amorphous SiO2 surface carrying 4.1 × 10¹⁴ OH/cm², band of the C-C stretch of CH3 bonded to C (mixed with the N-C stretch of CH3 bonded to N; the higher in wavenumber of 2 such; one mode per cell) at the reacting site before the step (O)2Hf(NEtMe)2* + H2O → (O)2Hf(NEtMe)(OH)* + HNEtMe (earlier: Hf(NEtMe)4 binds at O-H and loses NEtMe as HNEtMe, then the grafted group loses NEtMe as HNEtMe to another O-H), 1.5 nm² surface cell by r2SCAN+rVV10 (remark: one small patch, and a learned potential made the glass) → mean length of the stretching bonds 1.519 Å, Cartesian force constant between the bond's two atoms (along the bond) 19.1 eV/Å², share of the named motion in the band 46 %